## rhombohedral CuRhO2 (10-14)/β-Mg2Si (110) junction
r²SCAN+rVV10 with HSE06 band edges results
barrier height for holes going from CuRhO2 to Mg2Si: -0.684 eV
barrier height for electrons going from Mg2Si to CuRhO2: 1.07 eV

## Fd-3m Si(100) on Aem2 Bi2TeO5(100)
r²SCAN+rVV10 with HSE06 band edges results
barrier height for holes going from Si to Bi2TeO5: 1.02 eV
barrier height for electrons going from Bi2TeO5 to Si: -0.951 eV